First-principles data

Crystal  System  Theory  Remark  Result
B replacing Si at the (113) twin boundary in C54-phase TiSi2  substituting on the most compressed Si site, one solute atom per 0.72 nm², with a the shortest axis and c the longest  r2SCAN meta-GGA  not checked against measurements  segregation energy E_seg (zero: solute substituting in bulk TiSi2, negative: bound) -1.28 eV
Sb substituting for Si at the coherent interface of C54 TiSi2(001) with O-terminated α-quartz SiO2(0001)  substituting for Si 3.4 Å from the interface plane, one solute atom per 0.59 nm², matched at 1:1 surface cells, rotated by 0.1°, SiO2 strained by -2.9% and -3.4%, with a the shortest axis and c the longest  r2SCAN meta-GGA  not checked against measurements; an idealized interface, with no sites tried inside the SiO2  segregation energy E_seg (zero: solute substituting in bulk TiSi2, negative: bound) -0.09 eV
S substituting for Si at the coincidence interface of C54 TiSi2(001) with Ti-terminated TiN(111)  one solute atom per 1.38 nm², matched at 7:19 surface cells, rotated by 4.2°, TiN strained by -3.1% and -3.6%, with a the shortest axis and c the longest  r2SCAN meta-GGA  not checked against measurements; an idealized interface, with no sites tried inside the TiN; may not be fully relaxed; the host has moments that may be an artifact; the interface was relaxed in a higher electronic state  E_seg at the most stable segregation site, relative to a substitutional site in bulk TiSi2 (negative if bound) -1.29 eV